Calculated properties

| compound | symmetry | system | theory | remark | result |
|---|---|---|---|---|---|
| Cl-adsorbed RhSi(011) (MnP-type, Si-terminated, axes b < a < c) | - | A = 1.58 nm² | RPBE//rev-vdW-DF2 | not checked against measurements | mean reaction energy per adsorbate for forming the adlayer from Cl2(g), at 0.6 nm⁻² -2.00 eV; mean reaction energy per adsorbate for forming the adlayer from Cl2(g), at 2.5 nm⁻² -1.98 eV; mean reaction energy per adsorbate for forming the adlayer from Cl2(g), at 3.8 nm⁻² -1.93 eV; mean reaction energy per adsorbate for forming the adlayer from Cl2(g), at 5.1 nm⁻² -1.89 eV; mean reaction energy per adsorbate for forming the adlayer from Cl2(g), at 6.3 nm⁻² -1.67 eV; mean reaction energy per adsorbate for forming the adlayer from Cl2(g), at 7.6 nm⁻² -1.54 eV |
| CH2C(O)CHCC(CC)CC_ads on ruthenium (10-11) | - | - | optB88-vdW//rev-vdW-DF2 | the same calculation in rev-vdW-DF2 missed its lab check | formation energy relative to CH4(g), H2O(g) and H2(g) 10.05 eV |
| a free-standing (111) film of 5 cation layers cut from polar orthorhombic (Pca21) HfO2 | - | polar axis c, with 2 × (O replaced by NH) on each face per 45 Å² cell | r2SCAN+rVV10 | not checked against measurements; sensitive to the arrangement of H; the k-mesh can miss a band edge | surface ionization energy at the positive end of the polarization 4.68 eV; ionization energy of the negative polar surface 6.17 eV; electron affinity χ of the positively poled surface 1.37 eV; depth of the conduction band minimum below the vacuum level of the negative polar face 2.86 eV; calculated bandgap energy (counting any surface states) 3.31 eV |
| gallium-doped wurtzite Al0.67Sc0.33N (8.33% of cation sites) | - | (0001) layer, 0% biaxial strain, one quasi-random Al28Sc16Ga4N48 structure, lowest polarization-inversion path found with no constraint on the path, 48 formula units | HSE06 on r2SCAN+rVV10 geometries | not checked against measurements | transition-state energy for polarization switching, relative to the initial polar state 63.9 meV per formula unit |
| additional N atom in a-W2N | - | single supercell, highest TS on the easiest percolation path, d(W) = 1.91, 1.92, 2.00 Å, w/o ZPE | r2SCAN meta-GGA | not checked against measurements; the glass itself settled at a site, which makes this unsure; the glass itself settled at a saddle, which makes this unsure; exchange with the host's own atoms wasn't searched, and may be easier; for H in metallic glasses such barriers are mostly above the measured ones; a learned potential made the glass | diffusivity activation energy (Ea) 3.31 eV |
| hexafluorobutadiene adsorbed on amorphous SiO2 with 4.1 OH per nm² | - | undissociated, 0.69 molecules/nm² | r2SCAN+rVV10 in VASP | this method missed its lab check; one small patch, and a learned potential made the glass; the surface is metastable, as it has a lower form | E_ads (negative for stable adsorption) -0.75 eV |
| amorphous phase of In-Ga-Zn-O with 4:1:1 cation stoichiometry | - | O atom (bonded to 1 In, 1 Ga and 1 Zn; 3.79 Å from the defect) at an O vacancy holding one H (charge +1; as H on metal; the missing O was bonded to 4 In; nearest metals In at 2.0 Å, In at 2.1 Å, In at 2.2 Å, In at 2.8 Å and In at 3.7 Å) | r2SCAN meta-GGA | not checked against measurements; a learned potential made the glass; without the cell's charged background, about 0.2 eV higher per unit of positive charge; with the core hole its sign may differ | initial-state ΔBE(O 1s) vs. the O mean in the defect-free film -0.28 eV; initial-state contribution to the O 1s binding energy shift, referenced to the same atom with no defect present 0.06 eV |
| iPrOH adsorbed on bare Co(0001) | - | coverage 1.19 per nm², intact | rev-vdW-DF2 | the same calculation in r2SCAN+rVV10 missed its lab check | E_ads (negative for stable adsorption) -0.70 eV |
| gas-phase reaction GeMeCl3 → GeMeCl2 + Cl | - | - | ωB97M-V//PBE0-D3(BJ) | - | bond strength as the dissociation enthalpy at T = 298 K 391.0 kJ mol⁻¹; reaction Gibbs energy, ΔrG, at T = 298 K and p = 1 bar 347 kJ mol⁻¹; reaction Gibbs energy, ΔrG, at T = 500 K and p = 1 bar 316 kJ mol⁻¹; reaction Gibbs energy, ΔrG, at T = 700 K and p = 1 bar 286 kJ mol⁻¹ |
| Al-substituted polar orthorhombic Hf0.5Zr0.5O2 with Al on 6.25% of cation sites and 1.56% of the O sites vacant to compensate it | - | film constrained in plane to the (001) net of the polar phase, biaxially strained by -1%, own lowest-energy orientation, alloy modeled by one Hf15Zr15Al2O63 SQS | r2SCAN+rVV10 | - | effective coordination number of oxygen 3.3; average bond length lav of O 2.108 Å |
| the gas-phase dissociative electron attachment e⁻ + GaMe2(dmae) → GaMe2⁻ + dmae | - | dmae: 2-dimethylaminoethoxo | ωB97M-V//ωB97X-D3(BJ) | not checked against measurements | 0 K thermochemical threshold energy 3.74 eV |
| InGaZnO4 | P2/m | Y on Ga's site, Ga and Zn ordered in rows, charge 0, atom: O with 1 Ga at 1.86 Å, 2 Zn at 1.95 to 2.29 Å and 1 Y at 2.14 Å, 2.1 Å from the defect | HSE06 ΔSCF on r2SCAN geometries | such values missed their lab check | O 1s core-level shift relative to the same site in the perfect crystal -0.31 eV; O 1s binding energy minus its site-averaged value in the defect-free lattice -0.04 eV |
| HfZrO4 | P-1 | Sb on Zr's site, an ordered alloy, with the pure elements as reservoirs | rev-vdW-DF2 with HSE06 band edges | not checked against measurements | formation energy for EF in the middle of the band gap 7.25 eV; energetically most favorable charge state, Fermi level halfway between VBM and CBM 1 e |
| the aqueous oxidation of the Si-Si bond of SiH2F-SiH3 (a cluster model of silicon) by H2O2 | - | 3 further explicit waters, etchant at 1 mol/L, multistep oxidation | ωB97M-V/SMD//B3LYP-D4 | this method missed its lab check; the change with temperature is unreliable | Gibbs energy of activation at 80 °C taken as the largest increase from the reactants or any preceding minimum 102.6 kJ mol⁻¹ |
| α-bismuth telluride | - | Cu(Bi) defect | DD-RSH-CAM | - | Cu–Te nearest-neighbour bond length for charge -2 2.60 Å; Cu displacement from the ideal lattice site, charge state -2 1.22 Å |
| the reaction Cu(P(CH3)3)(acac)* → Cu(P(CH3)3)* + acac* on Al-terminated θ-CuAl2(001) | - | acac: acetylacetonate | optB88-vdW//rev-vdW-DF2 | the same calculation in rev-vdW-DF2 missed its lab check; a bond is so stretched that an adsorbate may be little more than its pieces; the barrier may be too low, as DFT didn't follow the whole path | transition-state energy relative to the adsorbed reactant 0.19 eV |